Simulation summary

aqueous-phase scission of the indium–oxygen bond in In(OH)2(H2O)-OIn(OH)2(H2O) (a molecular model for In2O3) by H3PO4, 3 additional explicit water molecules, 1 M etchant, pathway in which the metal first binds the incoming group / r2SCAN-D4/SMD//B3LYP-D4 (remark: this method missed its lab check; includes the metal's uptake of water; the metal may hold too few waters; forms with a further bridge, which can be much lower, were left out) / Gibbs free energy of the reactant complex relative to the separated reactants at 25 °C -107.2 kJ mol⁻¹ / ΔG_TS1 relative to the sum of the isolated reactants (In–O bond making, T = 25 °C) -98.1 kJ mol⁻¹ / G(first intermediate) − G(separated reactants) at 25 °C (intermediate with the bond intact and a new non-water group on the metal) -136.4 kJ mol⁻¹ / ΔG‡ of TS2 (In–O bond making with H transfer, 25 °C) measured from the separated reactants -121.6 kJ mol⁻¹ / G_rel of intermediate 2 after coordination of a new non-water ligand to the metal and before bond cleavage (25 °C, reference: separated reactants) -129.1 kJ mol⁻¹ / ΔG‡ for In-O bond cleavage via TS3 measured from the separated reactants at 25 °C -92.2 kJ mol⁻¹
aqueous Si-N bond scission in Si(OH)3-NHSiH3 (a cluster representing silicon nitride) by H3PO4 in the presence of H3O⁺, 3 more waters included explicitly, 1 mol dm⁻³ etchant with its components already associated, proceeds associatively / ωB97M-V/SMD//B3LYP-D4 (remark: this method missed its lab check) / Gibbs free energy of the reactant complex relative to the separated reactants at 25 °C 15.5 kJ mol⁻¹ / ΔG_TS1 relative to the sum of the isolated reactants (Si–O bond making, T = 25 °C) 40.2 kJ mol⁻¹ / ΔG of the adduct intermediate with respect to the separate reactants at 25 °C 4.8 kJ mol⁻¹ / Gibbs free energy change ΔG on going from the separated reactants to the second TS (Si–N scission) at 25 °C 17.9 kJ mol⁻¹ / free energy of the product complex with respect to the isolated reactants at 25 °C -42.9 kJ mol⁻¹
the aqueous cleavage of the In-As bond of In(OH)2(H2O)-AsH2 (a cluster model of InAs) by HF, 6 further explicit waters, etchant at 1 mol/L, a path on which the metal first binds the new group / PBE0-D3(BJ)/SMD//B3LYP-D4 (remark: this method missed its lab check; includes the metal's uptake of water; the metal may hold too few waters) / Gibbs free energy of the reactant complex relative to the separated reactants at 25 °C -36.5 kJ mol⁻¹ / Gibbs energy at 25 °C of the hydrogen-transfer transition state TS1 with respect to the infinitely separated reactants 48.1 kJ mol⁻¹ / Gibbs energy of I1 relative to the free reactants, with the bond whole and no new non-water group on the metal, at 25 °C 25.2 kJ mol⁻¹ / G(TS2) − ΣG(isolated reactants) for the In–F bond-forming step at 25 °C 37.1 kJ mol⁻¹ / G_rel of intermediate 2 after coordination of a new non-water ligand to the metal and before bond cleavage (25 °C, reference: separated reactants) 11.7 kJ mol⁻¹ / ΔG‡ for In-As bond cleavage via TS3 measured from the separated reactants at 25 °C 27.8 kJ mol⁻¹
Ta–N bond scission by H3PO4(aq) in the TaO(OH)2-NHTaO(OH)2 cluster model of an oxidized Ta nitride surface, 3 additional explicit water molecules, 1 M etchant, pathway in which the metal first binds the incoming group / r2SCAN-D4/SMD//B3LYP-D4 (remark: this method missed its lab check; includes the metal's uptake of water; the metal may hold too few waters; forms with a further bridge, which can be much lower, were left out) / Gibbs free energy of the reactant complex relative to the separated reactants at 25 °C -109.8 kJ mol⁻¹ / ΔG_TS1 relative to the sum of the isolated reactants (Ta–O bond making, T = 25 °C) -99.8 kJ mol⁻¹ / G(first intermediate) − G(separated reactants) at 25 °C (intermediate with the bond intact and a new non-water group on the metal) -144.8 kJ mol⁻¹ / G(TS2) − ΣG(isolated reactants) for the Ta–O bond-forming step at 25 °C -121.6 kJ mol⁻¹ / G_rel of intermediate 2 after coordination of a new non-water ligand to the metal and before bond cleavage (25 °C, reference: separated reactants) -150.6 kJ mol⁻¹ / free energy of the product complex with respect to the isolated reactants at 25 °C -189.8 kJ mol⁻¹
wet-etch reaction in which HF in water breaks the Si-Si bond of silicon modeled as a Si(SiH3)(OH)2-SiH3 cluster, 6 extra explicit H2O, [etchant] = 1 M, associative pathway / LC-ωPBE-D3(BJ)/SMD//B3LYP-D4 (remark: this method missed its lab check) / Gibbs free energy of the reactant complex relative to the separated reactants at 25 °C 18.9 kJ mol⁻¹ / ΔG_TS1 relative to the sum of the isolated reactants (Si–F bond making, T = 25 °C) 58.2 kJ mol⁻¹ / Gibbs free energy of the first intermediate (adduct) relative to the separated reactants at 25 °C 45.2 kJ mol⁻¹ / Gibbs free energy of the second intermediate (bond cleaved, new group on the central atom) relative to the separated reactants at 25 °C 66.8 kJ mol⁻¹ / free energy of the product complex with respect to the isolated reactants at 25 °C -96.7 kJ mol⁻¹
the aqueous cleavage of the Si-N bond of Si(NHSiH3)2(NH2)-NHSiH3 (a cluster model of silicon nitride) by H2PO4⁻, 3 further explicit waters, etchant at 1 mol/L, associative path / ωB97M-V/SMD//B3LYP-D4 (remark: this method missed its lab check) / Gibbs free energy of the reactant complex relative to the separated reactants at 25 °C 20.1 kJ mol⁻¹ / ΔG_TS1 relative to the sum of the isolated reactants (Si–O bond making, T = 25 °C) 37.0 kJ mol⁻¹ / Gibbs free energy of the first intermediate (adduct) relative to the separated reactants at 25 °C -3.7 kJ mol⁻¹ / G_rel of the 2nd TS (H transfer, 25 °C, reference: reactants at infinite separation) 9.5 kJ mol⁻¹ / ΔG of the second intermediate vs. separated reactants (adduct, 25 °C) 8.3 kJ mol⁻¹ / ΔG‡ for Si-N bond cleavage via TS3 measured from the separated reactants at 25 °C 15.7 kJ mol⁻¹
wet-etch step in which water, helped by H3PO4, breaks the Si-O bond of Si(OH)2F-OH in aqueous solution, 3 extra explicit H2O, [etchant] = 1 M, associative pathway / ωB97M-V/C-PCM//B3LYP-D4 (remark: this method missed its lab check) / Gibbs free energy of the reactant complex relative to the separated reactants at 25 °C 15.1 kJ mol⁻¹ / ΔG_TS1 relative to the sum of the isolated reactants (Si–O bond making, T = 25 °C) 34.4 kJ mol⁻¹ / Gibbs free energy of the first intermediate (adduct) relative to the separated reactants at 25 °C 31.4 kJ mol⁻¹ / ΔG of the second intermediate vs. separated reactants (adduct, 25 °C) 53.1 kJ mol⁻¹ / relative Gibbs energy of the third transition state (hydrogen transfer, 25 °C, separated reactants = 0) 62.0 kJ mol⁻¹ / G_rel of the 3rd intermediate (adduct, T = 25 °C, zero at isolated reactants) 31.0 kJ mol⁻¹
solution-phase Si-Si bond oxidation of SiH2(SiH3)-SiH3 (Si cluster model, oxidizer: H2O2, solvent: water), extra explicit H2O: 6, etchant: 1 mol/L, reaction type: multistep oxidation / PBE0-D3(BJ)/SMD//B3LYP-D4 (remark: this method missed its lab check) / Gibbs free energy of the reactant complex relative to the separated reactants at 25 °C 28.1 kJ mol⁻¹ / ΔG_TS1 relative to the sum of the isolated reactants (Si–O bond making, T = 25 °C) 87.1 kJ mol⁻¹ / Gibbs free energy of the intermediate (bond intact) relative to the separated reactants at 25 °C 85.4 kJ mol⁻¹ / relative Gibbs energy of TS2 at 25 °C (forming Si-O, breaking Si-Si and O-O, transferring H, separated reactants = 0) 107.2 kJ mol⁻¹ / free energy of the product complex with respect to the isolated reactants at 25 °C -434.1 kJ mol⁻¹
Si-Si bond-breaking attack of HF2⁻(aq) on the Si(SiH3)F2-SiH3 cluster model of silicon, 2 extra explicit H2O, [etchant] = 1 M, associative pathway / PBE0-D3(BJ)/SMD//B3LYP-D4 (remark: this method missed its lab check) / Gibbs free energy of the reactant complex relative to the separated reactants at 25 °C 28.0 kJ mol⁻¹ / Gibbs free energy of the first intermediate (adduct) relative to the separated reactants at 25 °C 2.5 kJ mol⁻¹ / ΔG(separated reactants → TS2) for Si–Si bond cleavage at 25 °C 64.8 kJ mol⁻¹ / Gibbs free energy of the second intermediate (bond cleaved, new group on the central atom) relative to the separated reactants at 25 °C 61.9 kJ mol⁻¹ / free energy of the product complex with respect to the isolated reactants at 25 °C -112.6 kJ mol⁻¹
Si-H cleavage, SiH(GeH3)2-H cluster for SiGe, HF2⁻ with NH4⁺, aqueous, 3 more waters included explicitly, 1 mol dm⁻³ etchant with its components already associated, proceeds associatively / r2SCAN-D4/SMD//B3LYP-D4 (remark: this method missed its lab check) / Gibbs free energy of the reactant complex relative to the separated reactants at 25 °C 27.8 kJ mol⁻¹ / free energy of TS1 with respect to the isolated reactants at 25 °C (Si–F formation with 2 H transfers) 71.4 kJ mol⁻¹ / ΔG of the adduct intermediate with respect to the separate reactants at 25 °C 59.1 kJ mol⁻¹ / ΔG_TS2 (Si-H breaking + H transfer, T = 25 °C, relative to the free reactants) 73.2 kJ mol⁻¹ / free energy of the product complex with respect to the isolated reactants at 25 °C -37.5 kJ mol⁻¹
attack of aqueous F⁻, accompanied by NH4⁺, on SiGe (modeled by the Ge(OH)3-SiH3 cluster) with rupture of the Ge–Si bond, 3 more waters included explicitly, 1 mol dm⁻³ etchant with its components already associated, proceeds associatively / ωB97M-V/SMD//B3LYP-D4 (remark: this method missed its lab check) / Gibbs free energy of the reactant complex relative to the separated reactants at 25 °C 15.9 kJ mol⁻¹ / ΔG_TS1 relative to the sum of the isolated reactants (Ge–F bond making, T = 25 °C) 25.0 kJ mol⁻¹ / ΔG of the adduct intermediate with respect to the separate reactants at 25 °C 21.4 kJ mol⁻¹ / ΔG_TS2 (Ge-Si breaking + H transfer, T = 25 °C, relative to the free reactants) 149.0 kJ mol⁻¹ / free energy of the product complex with respect to the isolated reactants at 25 °C -7.5 kJ mol⁻¹
Si–O bond cleavage in Si(OSiH3)F2-OSiH3 (a cluster model of SiO2) by H3PO4 together with H3O⁺ in aqueous solution, 3 more waters included explicitly, 1 mol dm⁻³ etchant with its components already associated, proceeds associatively / r2SCAN-D4/SMD//B3LYP-D4 (remark: this method missed its lab check) / Gibbs free energy of the reactant complex relative to the separated reactants at 25 °C 32.0 kJ mol⁻¹ / ΔG_TS1 relative to the sum of the isolated reactants (Si–O bond making, T = 25 °C) 62.7 kJ mol⁻¹ / ΔG of the second intermediate vs. separated reactants (adduct, 25 °C) 53.3 kJ mol⁻¹ / G_rel of the 3rd intermediate (adduct, T = 25 °C, zero at isolated reactants) 66.2 kJ mol⁻¹ / ΔG‡ for Si-O bond cleavage via TS3 measured from the separated reactants at 25 °C 70.6 kJ mol⁻¹
aqueous cleavage of the Si-C bond of SiF3-CH=CH2 (a cluster model of a low-k film, as made or after a plasma) by HF, 3 extra explicit H2O, [etchant] = 1 M, associative pathway / ωB97M-V/SMD//B3LYP-D4 (remark: this method missed its lab check) / Gibbs free energy of the reactant complex relative to the separated reactants at 25 °C 32.4 kJ mol⁻¹ / ΔG of the adduct intermediate with respect to the separate reactants at 25 °C 13.0 kJ mol⁻¹ / ΔG‡ of TS2 for Si–C cleavage with 2 H transfers at 25 °C, measured from the separated reactants 106.6 kJ mol⁻¹ / free energy of the product complex with respect to the isolated reactants at 25 °C -78.4 kJ mol⁻¹
water attack on the SiN_x model cluster Si(OH)3-NHSiH3 in the aqueous phase with rupture of the Si–N bond, associative pathway in pure water, 2 extra explicit H2O / PBE0-D3(BJ)/SMD//B3LYP-D4 (remark: this method missed its lab check) / Gibbs free energy of the reactant complex relative to the separated reactants at 25 °C 10.1 kJ mol⁻¹ / free energy of TS1 with respect to the isolated reactants at 25 °C (Si–O formation with 2 H transfers) 85.3 kJ mol⁻¹ / ΔG of the adduct intermediate with respect to the separate reactants at 25 °C 26.4 kJ mol⁻¹ / Gibbs free energy change ΔG on going from the separated reactants to the second TS (Si–N scission) at 25 °C 31.2 kJ mol⁻¹ / free energy of the product complex with respect to the isolated reactants at 25 °C -22.2 kJ mol⁻¹
aqueous Si-O scission with HF2⁻ as the etching species (Si(OH)2F-OSiH3 cluster for SiO2), 2 extra explicit H2O, [etchant] = 1 M, associative pathway / r2SCAN-D4/SMD//B3LYP-D4 (remark: this method missed its lab check) / Gibbs free energy of the reactant complex relative to the separated reactants at 25 °C -2.5 kJ mol⁻¹ / ΔG_TS1 relative to the sum of the isolated reactants (Si–F bond making, T = 25 °C) 18.6 kJ mol⁻¹ / Gibbs free energy of the first intermediate (adduct) relative to the separated reactants at 25 °C 5.9 kJ mol⁻¹ / ΔG of the second intermediate vs. separated reactants (adduct, 25 °C) 19.8 kJ mol⁻¹ / free energy of the product complex with respect to the isolated reactants at 25 °C -8.3 kJ mol⁻¹
aqueous-phase scission of the aluminum–oxygen bond in Al(OH)2(H2O)-OAl(OH)2(H2O) (a molecular model for Al2O3) by H2SO4, 3 extra explicit H2O, [preassociated etchant] = 1 M, via initial coordination of the entering group to the metal / LC-ωPBE-D3(BJ)/SMD//B3LYP-D4 (remark: this method missed its lab check; includes the metal's uptake of water; the metal may hold too few waters; forms with a further bridge, which can be much lower, were left out) / Gibbs free energy of the reactant complex relative to the separated reactants at 25 °C -85.5 kJ mol⁻¹ / ΔG_TS1 referenced to the separate reactants (Al–O bond making and H transfer, T = 25 °C) -58.1 kJ mol⁻¹ / free energy of the product complex with respect to the isolated reactants at 25 °C -88.4 kJ mol⁻¹
the aqueous cleavage of the Si-O bond of Si(CH2CH2CF3)(CH3)2-OSiH3 (a cluster model of a silylated oxide or low-k film) by HF2⁻, 3 further explicit waters, etchant at 1 mol/L, associative path / PBE0-D3(BJ)/SMD//B3LYP-D4 (remark: this method missed its lab check) / Gibbs free energy of the reactant complex relative to the separated reactants at 25 °C 35.6 kJ mol⁻¹ / free energy of TS1 with respect to the isolated reactants at 25 °C (Si–F formation with 2 H transfers) 93.3 kJ mol⁻¹ / ΔG of the adduct intermediate with respect to the separate reactants at 25 °C 88.5 kJ mol⁻¹ / ΔG_TS2 (Si-O breaking + H transfer, T = 25 °C, relative to the free reactants) 91.8 kJ mol⁻¹ / free energy of the product complex with respect to the isolated reactants at 25 °C 34.0 kJ mol⁻¹
reaction in which H2O2 in water oxidizes the germanium–silicon bond of the SiGe model cluster GeH2(SiH3)-SiH3, extra explicit H2O: 6, etchant: 1 mol/L, reaction type: multistep oxidation / r2SCAN-D4/SMD//B3LYP-D4 (remark: this method missed its lab check) / Gibbs free energy of the reactant complex relative to the separated reactants at 25 °C 27.1 kJ mol⁻¹ / ΔG_TS1 relative to the sum of the isolated reactants (Si–O bond making, T = 25 °C) 80.2 kJ mol⁻¹ / ΔG(IM1) vs. separated reactants (bond intact, 25 °C) 74.6 kJ mol⁻¹ / Gibbs free energy change ΔG on going from the separated reactants to the second TS (Ge–Si scission) at 25 °C 103.1 kJ mol⁻¹ / relative Gibbs free energy of intermediate 2 at 25 °C (bond broken and not replaced, separated reactants = 0) 89.6 kJ mol⁻¹ / Gibbs energy of the third transition state relative to the separated reactants (Ge-O forms, O-O breaks and H transfer, 25 °C) 103.8 kJ/mol
aqueous Si-N bond scission in Si(NHSiH3)2(NH2)-NHSiH3 (a cluster representing silicon nitride) by H3PO4 in the presence of H3O⁺, 3 more waters included explicitly, 1 mol dm⁻³ etchant with its components already associated, proceeds associatively / PBE0-D3(BJ)/SMD//B3LYP-D4 (remark: this method missed its lab check) / Gibbs free energy of the reactant complex relative to the separated reactants at 25 °C -37.3 kJ mol⁻¹ / ΔG_TS1 relative to the sum of the isolated reactants (Si–O bond making, T = 25 °C) 7.1 kJ mol⁻¹ / Gibbs free energy of the first intermediate (adduct) relative to the separated reactants at 25 °C -25.2 kJ mol⁻¹ / G_rel of the 2nd TS (H transfer, 25 °C, reference: reactants at infinite separation) -23.7 kJ mol⁻¹ / ΔG of the second intermediate vs. separated reactants (adduct, 25 °C) -48.3 kJ mol⁻¹ / ΔG‡ for Si-N bond cleavage via TS3 measured from the separated reactants at 25 °C -29.0 kJ mol⁻¹
aqueous Si-N scission with HF2⁻ as the etching species (SiF3-NHCH3 cluster for SiCN), 3 extra explicit H2O, [etchant] = 1 M, associative pathway / PBE0-D3(BJ)/SMD//B3LYP-D4 (remark: this method missed its lab check) / Gibbs free energy of the reactant complex relative to the separated reactants at 25 °C 27.1 kJ mol⁻¹ / Gibbs free energy of the first intermediate (adduct) relative to the separated reactants at 25 °C -15.3 kJ mol⁻¹ / TS2 free energy vs. free reactants (2 H transfers, 25 °C) -7.4 kJ mol⁻¹ / ΔG of the second intermediate vs. separated reactants (adduct, 25 °C) -50.6 kJ mol⁻¹ / Gibbs free energy of TS3 (Si-F bond formation) relative to the separated reactants at 25 °C -29.9 kJ mol⁻¹ / G_rel of the 3rd intermediate (adduct, T = 25 °C, zero at isolated reactants) -99.5 kJ mol⁻¹
aqueous cleavage of the Ti-N bond of Ti(OOH)(OH)2-NHTi(OH)3 (a cluster model of titanium nitride in peroxide) by HO2⁻ (keeping its O-O bond), 3 additional explicit water molecules, 1 M etchant, pathway in which the metal first binds the incoming group / ωB97M-V/C-PCM//B3LYP-D4 (remark: this method missed its lab check; includes the metal's uptake of water; the metal may hold too few waters; forms with a further bridge, which can be much lower, were left out) / Gibbs free energy of the reactant complex relative to the separated reactants at 25 °C -58.3 kJ mol⁻¹ / G(first intermediate) − G(separated reactants) at 25 °C (intermediate with the bond intact and a new non-water group on the metal) -55.4 kJ mol⁻¹ / G_rel of the 2nd TS (H transfer, 25 °C, reference: reactants at infinite separation) -44.0 kJ mol⁻¹ / G_rel of intermediate 2 after coordination of a new non-water ligand to the metal and before bond cleavage (25 °C, reference: separated reactants) -78.1 kJ mol⁻¹ / relative Gibbs energy of the third transition state (hydrogen transfer, 25 °C, separated reactants = 0) -85.2 kJ mol⁻¹
Si-C bond cleavage of the Si(OH)3-CH2OH cluster by the HF2⁻ anion in aqueous solution (pristine or plasma-exposed low-k film model), 3 extra explicit H2O, [etchant] = 1 M, associative pathway / LC-ωPBE-D3(BJ)/SMD//B3LYP-D4 (remark: this method missed its lab check) / Gibbs free energy of the reactant complex relative to the separated reactants at 25 °C 14.1 kJ mol⁻¹
the aqueous cleavage of the Si-N bond of Si(OSi(OH)3)(OH)2-NHSiH3 (a cluster model of nitride with silica on it) by H3PO4 with H3O⁺, 3 further explicit waters, etchant at 1 mol/L, its parts already together, associative path / ωB97M-V/C-PCM//B3LYP-D4 (remark: this method missed its lab check) / Gibbs free energy of the reactant complex relative to the separated reactants at 25 °C 25.2 kJ mol⁻¹ / ΔG_TS1 relative to the sum of the isolated reactants (Si–O bond making, T = 25 °C) 30.1 kJ mol⁻¹ / ΔG of the adduct intermediate with respect to the separate reactants at 25 °C 3.4 kJ mol⁻¹ / Gibbs free energy change ΔG on going from the separated reactants to the second TS (Si–N scission) at 25 °C 13.3 kJ mol⁻¹ / free energy of the product complex with respect to the isolated reactants at 25 °C -51.5 kJ mol⁻¹
Si-N bond breaking in silicon nitride (modeled by the cluster Si(OH)F2-NHSiH3) by an aqueous etchant of HF plus HCl, 3 more waters included explicitly, 1 mol dm⁻³ etchant with its components already associated, proceeds associatively / ωB97M-V/C-PCM//B3LYP-D4 (remark: this method missed its lab check) / Gibbs free energy of the reactant complex relative to the separated reactants at 25 °C 25.7 kJ mol⁻¹ / ΔG_TS1 referenced to the separate reactants (Si–F bond making and H transfer, T = 25 °C) 37.2 kJ mol⁻¹ / ΔG of the adduct intermediate with respect to the separate reactants at 25 °C -20.8 kJ mol⁻¹ / free energy of the product complex with respect to the isolated reactants at 25 °C -53.3 kJ mol⁻¹
aqueous Sc-O scission with HF2⁻ as the etching species (ScCl2(H2O)-OSc(OH)2(H2O) cluster for Sc2O3), 3 additional explicit water molecules, 1 M etchant, pathway in which the metal first binds the incoming group / r2SCAN-D4/SMD//B3LYP-D4 (remark: this method missed its lab check; includes the metal's uptake of water; the metal may hold too few waters; forms with a further bridge, which can be much lower, were left out) / Gibbs free energy of the reactant complex relative to the separated reactants at 25 °C -104.5 kJ mol⁻¹ / ΔG_TS1 relative to the sum of the isolated reactants (Sc–F bond making, T = 25 °C) -78.2 kJ mol⁻¹ / G(first intermediate) − G(separated reactants) at 25 °C (intermediate with the bond intact and a new non-water group on the metal) -139.8 kJ mol⁻¹ / G(TS2) − ΣG(isolated reactants) for the Sc–F bond-forming step at 25 °C -110.8 kJ mol⁻¹ / G_rel of intermediate 2 after coordination of a new non-water ligand to the metal and before bond cleavage (25 °C, reference: separated reactants) -160.7 kJ mol⁻¹ / Gibbs free energy change at 25 °C from the separated reactants to the third transition state (2 H transfers) -134.1 kJ mol⁻¹
the aqueous oxidation of the Si-H bond of SiH(SiH3)2-H (a cluster model of silicon) by HO2⁻, 2 further explicit waters, etchant at 1 mol/L, multistep oxidation / r2SCAN-D4/SMD//B3LYP-D4 (remark: this method missed its lab check) / Gibbs free energy of the reactant complex relative to the separated reactants at 25 °C 28.6 kJ mol⁻¹ / ΔG_TS1 relative to the sum of the isolated reactants (Si–O bond making, T = 25 °C) 31.8 kJ mol⁻¹ / ΔG of the adduct intermediate with respect to the separate reactants at 25 °C 23.2 kJ mol⁻¹ / relative Gibbs energy of TS2 at 25 °C (forming H-O, breaking Si-H and O-O, transferring H, separated reactants = 0) 39.3 kJ mol⁻¹ / free energy of the product complex with respect to the isolated reactants at 25 °C -409.2 kJ mol⁻¹
the aqueous cleavage of the Si-O bond of Si(OSiH3)(OH)2-OSiH3 (a cluster model of SiO2) by F⁻, no further explicit waters, etchant at 1 mol/L, associative path / ωB97M-V/SMD//B3LYP-D4 (remark: this method missed its lab check; with so few waters the separated reactants lie too high, so the etchant seems too reactive) / Gibbs free energy of the reactant complex relative to the separated reactants at 25 °C -38.8 kJ mol⁻¹ / ΔG_TS1 relative to the sum of the isolated reactants (Si–F bond making, T = 25 °C) -27.0 kJ mol⁻¹ / ΔG of the adduct intermediate with respect to the separate reactants at 25 °C -53.2 kJ mol⁻¹ / Gibbs free energy change ΔG on going from the separated reactants to the second TS (Si–O scission) at 25 °C -10.2 kJ mol⁻¹ / free energy of the product complex with respect to the isolated reactants at 25 °C -33.6 kJ mol⁻¹
the aqueous oxidation of the Si-Si bond of SiH2F-SiH3 (a cluster model of silicon) by peracetic acid with HF, 3 further explicit waters, etchant at 1 mol/L, its parts already together, multistep oxidation / PBE0-D3(BJ)/SMD//B3LYP-D4 (remark: this method missed its lab check) / Gibbs free energy of the reactant complex relative to the separated reactants at 25 °C 18.6 kJ mol⁻¹ / ΔG of the adduct intermediate with respect to the separate reactants at 25 °C 33.6 kJ mol⁻¹ / relative free energy ΔG of transition state 2 (3 H transfers accompanying Si–O formation and rupture of Si–Si and O–O) at 25 °C with the separated reactants taken as zero 62.7 kJ mol⁻¹ / free energy of the product complex with respect to the isolated reactants at 25 °C -493.0 kJ mol⁻¹
Si–N bond cleavage in Si(NH2)(OH)2-N(SiH3)2 (a silicon nitride cluster model) by HF2⁻ with NH4⁺ in aqueous solution, 3 more waters included explicitly, 1 mol dm⁻³ etchant with its components already associated, proceeds associatively / ωB97M-V/C-PCM//B3LYP-D4 (remark: this method missed its lab check) / Gibbs free energy of the reactant complex relative to the separated reactants at 25 °C 14.2 kJ mol⁻¹ / ΔG_TS1 relative to the sum of the isolated reactants (Si–F bond making, T = 25 °C) 34.1 kJ mol⁻¹ / Gibbs free energy of the first intermediate (adduct) relative to the separated reactants at 25 °C -11.1 kJ mol⁻¹ / G(TS2) − ΣG(isolated reactants) for the Si–F bond-forming step at 25 °C 16.6 kJ mol⁻¹ / ΔG of the second intermediate vs. separated reactants (adduct, 25 °C) -19.3 kJ mol⁻¹ / relative Gibbs energy of the third transition state (hydrogen transfer, 25 °C, separated reactants = 0) 5.0 kJ mol⁻¹
HO2⁻-mediated Ge–H bond oxidation of the SiGe model cluster Ge(GeH3)(SiH3)2–H in aqueous solution, +3 explicit H2O, 1 M etchant, 1-step oxidation / ωB97M-V/C-PCM//B3LYP-D4 (remark: this method missed its lab check) / Gibbs free energy of the reactant complex relative to the separated reactants at 25 °C 28.4 kJ mol⁻¹ / free energy of the product complex with respect to the isolated reactants at 25 °C -324.9 kJ mol⁻¹
aqueous-phase scission of the Si-N linkage of the cluster Si(NH2)F2-N(SiH3)2 (model for Si3N4) by HO2⁻, keeping the anion's O-O bond unbroken, 3 extra explicit H2O, [etchant] = 1 M, associative pathway / PBE0-D3(BJ)/SMD//B3LYP-D4 (remark: this method missed its lab check) / Gibbs free energy of the reactant complex relative to the separated reactants at 25 °C 23.7 kJ mol⁻¹ / Gibbs free energy of the first intermediate (adduct) relative to the separated reactants at 25 °C -26.2 kJ mol⁻¹ / TS2 free energy vs. free reactants (2 H transfers, 25 °C) -3.6 kJ mol⁻¹ / ΔG of the second intermediate vs. separated reactants (adduct, 25 °C) -7.8 kJ mol⁻¹ / G_rel of the 3rd intermediate (adduct, T = 25 °C, zero at isolated reactants) 4.5 kJ mol⁻¹ / G(INT4, adduct) − G(separated reactants) at 25 °C -49.4 kJ mol⁻¹
aqueous-phase scission of the germanium–selenium bond in GeH2(OH)-SeGeH3 (a molecular model for GeSe) by HF, 3 extra explicit H2O, [etchant] = 1 M, associative pathway / r2SCAN-D4/SMD//B3LYP-D4 (remark: this method missed its lab check) / Gibbs free energy of the reactant complex relative to the separated reactants at 25 °C 17.0 kJ mol⁻¹ / free energy of TS1 with respect to the isolated reactants at 25 °C (Ge–F formation with 2 H transfers) 44.7 kJ mol⁻¹ / ΔG of the adduct intermediate with respect to the separate reactants at 25 °C 45.0 kJ mol⁻¹ / Gibbs free energy change ΔG on going from the separated reactants to the second TS (Ge–Se scission) at 25 °C 60.5 kJ mol⁻¹ / free energy of the product complex with respect to the isolated reactants at 25 °C 40.5 kJ mol⁻¹